DFT results

DFT (LDA) gives the (001) tetragonal BaO2 surface (I4/mmm) (6.9 Å film) an E_vac − E_VBM of 4.73 eV.
DFT-PBE gives a 2D sheet of Ge2PBr (under +2% of biaxial strain in its plane) an E_vac − E_VBM of 5.46 eV.
DFT-HSE06 gives the (001) face of galena (PbS) (15.0 Å film) an E_vac − E_VBM of 4.78 eV. Experimentally, PbS (Fm-3m) has an ionisation energy of 5 eV (photoemission threshold).
PBE+D3(BJ) gives the (11-20) surface of MgZnO2 (R3m) (9.7 Å film) an E_vac − E_VBM of 5.59 eV.
DFT-r2SCAN predicts that Te substituting for I in a sheet of NbS2I2 (25% Te) has an E_vac − E_VBM of 5.63 eV.
DFT-PBE predicts that the (11-20) surface of Mg2CdZn2S5 (R3m) (3.9 Å film) has an E_vac − E_VBM of 6.11 eV.
SCAN gives the (11-20) trigonal Sn2GeSeTe2 surface (P3m1) (8.7 Å film) an E_vac − E_VBM of 4.86 eV.
DFT-PBE gives a 2D sheet of WTe2 an E_vac − E_VBM of 4.64 eV.
DFT-PBEsol gives a 2D sheet of Hf3SeS5 an E_vac − E_VBM of 6.77 eV.
DFT-PBE predicts that the (110) 3C-SiC surface (14.0 Å film, hydrogen-capped) has an E_vac − E_VBM of 5.06 eV.
DFT-r2SCAN gives the (111) surface of vacancy-ordered double perovskite Cs2SnBr6 (Fm-3m) (12.5 Å film) an E_vac − E_VBM of 6.56 eV.
WC predicts that the (110) cubic AlN surface (F-43m) (14.0 Å film) has an E_vac − E_VBM of 5.68 eV. Measurements on AlN (P63mc) find an ionisation energy of 9.5 eV (air-exposed epitaxial film, unchanged after sputter and anneal, synchrotron ARUPS).
DFT-HSE06 predicts that the (11-20) β-NaS surface (4.5 Å film) has an E_vac − E_VBM of 4.36 eV.
DFT-PBEsol predicts that the (11-20) rhombohedral Li2NbBiO6 surface (R-3) (10.4 Å film) has an E_vac − E_VBM of 7.18 eV.
DFT-PBE gives the (11-20) surface of GaAl3O6 (R-3) (7.3 Å film) an E_vac − E_VBM of 7.28 eV.
rev-vdW-DF2 gives the (100) baddeleyite-type TiO2 surface (P21/c) (9.4 Å film) an E_vac − E_VBM of 7.82 eV. In experiments on TiO2 (phase not stated), the ionisation energy is 7.3 eV.
r2SCAN+D3(BJ) predicts that the (010) orthorhombic Ga2AlAs3 surface (Imm2) (18.1 Å film) has an E_vac − E_VBM of 5.38 eV.
DFT-PBEsol gives the (10-10) hexagonal InGaO3 surface (P63/mmc) (11.5 Å film) an E_vac − E_VBM of 6.04 eV.
DFT-PBE predicts that the (110) surface of chalcopyrite CdGeAs2 (I-42d) (4.3 Å film) has an E_vac − E_VBM of 5.30 eV.
rSCAN gives a 2D sheet of WMoTeS3 (remark: doubtful) an E_vac − E_VBM of 5.92 eV.
DFT-PBEsol predicts that the (100) tetragonal In2AlP3 surface (I-4m2) (8.1 Å film) has an E_vac − E_VBM of 5.36 eV.
DFT-PBE predicts that the (111) surface of diamond cubic Si (Fd-3m) (6.3 Å film, hydrogen-capped) has an E_vac − E_VBM of 4.94 eV.
DFT-PBE gives the (11-20) rhombohedral CdZn4S4Te surface (R3m) (8.0 Å film) an E_vac − E_VBM of 5.56 eV.
DFT-PBE gives the (010) monoclinic Nb2AsP surface (Pc) (14.5 Å film) an E_vac − E_VBM of 4.04 eV.